Computed values

According to HSE06 hybrid DFT, interstitial H in a stack of monoclinic HfO2(010) between W(110) electrodes with 5.6 more O per nm² (in monoclinic HfO2, 10.4 Å from the outermost electrode plane at interface 1, 9.4×10¹³ cm⁻²) (remark: one site in one model; only one void was searched; not checked against measurements) has a formation energy at the electrode's Fermi level (against H2 molecules) of 1.40 eV. According to r2SCAN meta-GGA, an O vacancy in a stack of monoclinic HfO2(010) sandwiched between TiN(001) electrodes (site in the monoclinic-phase HfO2 film with 3 Hf bonds, 4.2 Å from the electrode's outermost plane at interface 2, 9.4×10¹³ cm⁻²) (remark: one site in one model; includes another atom's leaving its site; not checked against measurements) has a formation energy at the electrode's Fermi level (against O2 molecules) of 6.33 eV, a scavenging energy to move this site's O into the electrode (negative if favourable) (on an inner site of the electrode's N, which is pushed towards the interface or into it) of 6.42 eV, a scavenging energy to move this site's O into the electrode (negative if favourable) (in a vacancy of N that the electrode already has) of 1.76 eV and an energy to move this site's O to the nearer interface (negative if favourable) of 0.45 eV. At the r2SCAN meta-GGA level, Al on Mo's site in a stack of monoclinic HfO2(010) between Mo(110) electrodes (outermost electrode layer at interface 1, site coordinated by 10 Mo + 1 O, 9.4×10¹³ cm⁻²) (remark: one site in one model; not checked against measurements) shows a formation energy at the electrode's Fermi level (against fcc Al and bcc Mo) of -0.93 eV. At the HSE06 hybrid DFT level, V_O in an W(110)/a-SiO2/W(110) stack with 1.8 extra O atoms per nm² (at interface 2, 1.7 Å away from the last atomic plane of the electrode, bonded to 1×Si and 2×W, 8.8×10¹³ cm⁻²) (remark: one site in one model; includes a wider rearrangement of the stack; not checked against measurements) shows a formation energy at the electrode's Fermi level (against O2 molecules) of 3.77 eV, a scavenging energy to move this site's O into the electrode (negative if favourable) (between the electrode's inner atoms) of 4.64 eV and an energy to move this site's O to the nearer interface (negative if favourable) of -0.02 eV. According to LAK, oxygen vacancy in W(110)/a-Al2O3/W(110) stack (at interface 1, 1.4 Å away from the last atomic plane of the electrode, bonded to 1×Al and 3×W, 8.8×10¹³ cm⁻²) (remark: one site in one model; not checked against measurements) has a formation energy at the electrode's Fermi level (against O2 molecules) of 4.48 eV and a scavenging energy to move this site's O into the electrode (negative if favourable) (between the electrode's inner atoms) of 5.22 eV. According to r2SCAN meta-GGA, the Nb_Hf substitutional defect in an Ru(0001)/amorphous HfO2/Ru(0001) metal-insulator-metal stack (at interface 1, 2.5 Å away from the last atomic plane of the electrode, bonded to 5×O and 3×Ru, 10.5×10¹³ cm⁻²) (remark: one site in one model; not checked against measurements) has a formation energy at the electrode's Fermi level (against bcc Nb and hcp Hf) of 2.40 eV. According to DFT (PBEsol), a V_O defect in the TaN(001)–a-HfO2–TaN(001) sandwich (at interface 2, 1.9 Å away from the last atomic plane of the electrode, bonded to 2×Hf and 1×Ta, 8.0×10¹³ cm⁻²) (remark: one site in one model; the defect moves or rebonds away from this site; includes a wider rearrangement of the stack; not checked against measurements) has a formation energy at the electrode's Fermi level (against O2 molecules) of 5.28 eV, a scavenging energy to move this site's O into the electrode (negative if favourable) (between the electrode's inner atoms) of 4.58 eV, a scavenging energy to move this site's O into the electrode (negative if favourable) (in a vacancy of N that the electrode already has) of 3.07 eV and an energy to move this site's O to the nearer interface (negative if favourable) of 0.90 eV. According to r2SCAN meta-GGA, oxygen vacancy in Pt(111)/a-SiO2/Pt(111) stack (2-fold Si-coordinated site in a-SiO2, 8.5 Å from the electrode's outermost plane at interface 1, 9.9×10¹³ cm⁻²) (remark: one site in one model; includes a wider rearrangement of the stack; not checked against measurements) has a formation energy at the electrode's Fermi level (against O2 molecules) of 5.32 eV, a scavenging energy to move this site's O into the electrode (negative if favourable) (between the electrode's inner atoms) of 6.08 eV and an energy to move this site's O to the nearer interface (negative if favourable) of 3.63 eV. At the HSE06 hybrid DFT level, a substitutional La_Ti defect in an o-Hf0.5Zr0.5O2 stack with TiN(111) contacts on both sides and 5.6×10¹⁴ cm⁻² of additional O (outermost electrode layer at interface 1, site coordinated by 3 N + 3 O, 6.3×10¹³ cm⁻²) (remark: one site in one model; run without spin; a hybrid's energy for a metal is a doubtful reference; not checked against measurements) shows a formation energy at the electrode's Fermi level (against double hcp La and hcp Ti) of 2.29 eV. At the LAK level, O vacancy (V_O) in an MIM stack of amorphous Al2O3 with TiN(001) electrodes, 5.2 more O atoms/nm² (3-fold Al-coordinated site in a-Al2O3, 5.9 Å from the electrode's outermost plane at interface 2, 8.6×10¹³ cm⁻²) (remark: one site in one model; includes a wider rearrangement of the stack; a lone defect's would differ; not checked against measurements) shows a formation energy at the electrode's Fermi level (against O2 molecules) of 5.73 eV, a scavenging energy to move this site's O into the electrode (negative if favourable) (between the electrode's inner atoms) of 7.43 eV and a scavenging energy to move this site's O into the electrode (negative if favourable) (in a vacancy of N that the electrode already has) of 0.99 eV. At the HSE06 hybrid DFT level, an O vacancy in a stack of monoclinic ZrO2(010) between TiN(001) electrodes with 5.5 more O per nm² (4.6 Å from the electrode's outer plane at interface 2, in the monoclinic ZrO2, at a site bonded to 4 Zr, 9.2×10¹³ per cm²) (remark: one site in one model; only metastable here; not checked against measurements) shows a formation energy at the electrode's Fermi level (against O2 molecules) of 5.82 eV, a scavenging energy to move this site's O into the electrode (negative if favourable) (on an inner site of the electrode's N, which is pushed towards the interface or into it) of 4.90 eV, a scavenging energy to move this site's O into the electrode (negative if favourable) (in a vacancy of N that the electrode already has) of 1.36 eV and an energy to move this site's O to the nearer interface (negative if favourable) of 4.21 eV. At the LAK level, an O vacancy in a stack of amorphous SiO2 between Mo(110) electrodes with 1.8 more O per nm² (7.7 Å from the electrode's outer plane at interface 2, in the amorphous SiO2, at a site bonded to 2 Si, 8.9×10¹³ per cm²) (remark: one site in one model; includes a wider rearrangement of the stack; not checked against measurements) shows a formation energy at the electrode's Fermi level (against O2 molecules) of 5.30 eV and a scavenging energy to move this site's O into the electrode (negative if favourable) (between the electrode's inner atoms) of 4.28 eV. According to HSE06 hybrid DFT, H on O's site in a stack of amorphous SiO2 between Ru(0001) electrodes with 1.1 more O per nm² (10.3 Å from the electrode's outer plane at interface 1, in the amorphous SiO2, at a site bonded to 2 Si, 10.5×10¹³ per cm²) (remark: one site in one model; a lone defect's would differ; run without spin; not checked against measurements) has a formation energy at the electrode's Fermi level (against H2 molecules and O2 molecules) of 6.60 eV. According to r2SCAN meta-GGA, W on Zr's site in a stack of orthorhombic Hf0.5Zr0.5O2 between W(001) electrodes with 6.0 more O per nm² (at interface 1, 2.6 Å from the electrode's outer plane, bonded to 7 O, 7.5×10¹³ per cm²) (remark: one site in one model; not checked against measurements) has a formation energy at the electrode's Fermi level (against bcc W and hcp Zr) of 5.55 eV. According to r2SCAN meta-GGA, the N_O substitutional defect in an Pt(111)/amorphous HfO2/Pt(111) metal-insulator-metal stack (at interface 1, 0.9 Å away from the last atomic plane of the electrode, bonded to 2×Hf and 1×Pt, 9.9×10¹³ cm⁻²) (remark: one site in one model; the defect moves or rebonds away from this site; includes a wider rearrangement of the stack; not checked against measurements) has a formation energy at the electrode's Fermi level (against N2 molecules and O2 molecules) of 3.09 eV. At the DFT (PBEsol) level, a Ru vacancy in a stack of amorphous Al2O3 between Ru(0001) electrodes (outermost electrode layer at interface 1, site coordinated by 1 O + 9 Ru, 10.5×10¹³ cm⁻²) (remark: one site in one model; includes a wider rearrangement of the stack; not checked against measurements) shows a formation energy at the electrode's Fermi level (against hcp Ru) of 1.54 eV. At the HSE06 hybrid DFT level, oxygen vacancy in Mo(110)/a-Al2O3/Mo(110) stack (3-fold Al-coordinated site in a-Al2O3, 8.9 Å from the electrode's outermost plane at interface 1, 8.9×10¹³ cm⁻²) (remark: one site in one model; not checked against measurements) shows a formation energy at the electrode's Fermi level (against O2 molecules) of 6.51 eV, a scavenging energy to move this site's O into the electrode (negative if favourable) (between the electrode's inner atoms) of 6.10 eV and an energy to move this site's O to the nearer interface (negative if favourable) of 2.35 eV. According to LAK, oxygen vacancy in Pt(111)/a-ZrO2/Pt(111) stack (4-fold Zr-coordinated site in a-ZrO2, 9.6 Å from the electrode's outermost plane at interface 1, 9.9×10¹³ cm⁻²) (remark: one site in one model; includes a wider rearrangement of the stack; a lone defect's would differ; run without spin; not checked against measurements) has a formation energy at the electrode's Fermi level (against O2 molecules) of 2.56 eV, a scavenging energy to move this site's O into the electrode (negative if favourable) (between the electrode's inner atoms) of 3.45 eV and an energy to move this site's O to the nearer interface (negative if favourable) of 1.22 eV. At the LAK level, Ti3AlC(001)/m-HfO2(001)/Ti3AlC(001) stack with an interstitial H (in monoclinic HfO2, 8.5 Å from the outermost electrode plane at interface 1, 7.5×10¹³ cm⁻²) (remark: one site in one model; far spins add noise; only one void was searched; not checked against measurements) shows a formation energy at the electrode's Fermi level (against H2 molecules) of 0.55 eV. At the r2SCAN meta-GGA level, O substituting for N in a stack of amorphous SiO2 sandwiched between TiN(001) electrodes, with 1.7 nm⁻² of excess O (interface 1, first electrode layer from the oxide, 5 titanium neighbours, N = 8.6×10¹³ cm⁻²) (remark: one site in one model; not checked against measurements) shows a formation energy at the electrode's Fermi level (against O2 molecules and N2 molecules) of -2.25 eV. At the HSE06 hybrid DFT level, O vacancy (V_O) in an MIM stack of amorphous SiO2 with TaN(001) electrodes, 4.0 more O atoms/nm² (2-fold Si-coordinated site in a-SiO2, 7.6 Å from the electrode's outermost plane at interface 1, 8.0×10¹³ cm⁻²) (remark: one site in one model; not checked against measurements) shows a formation energy at the electrode's Fermi level (against O2 molecules) of 5.92 eV and an energy to move this site's O to the nearer interface (negative if favourable) of 2.55 eV.